[HISS] interstitial C near the interface of nitrided SiO2 on 4H-SiC(11-20), 0.9 Å into the 4H-SiC from interface 2, bonded to 1 O at charge +2, bonded to 1 N + 3 Si at charge -2 (remark: one site in one model; the same calculation in HSE06 missed its lab check): effective correlation energy U (charge 0) = 1.92 eV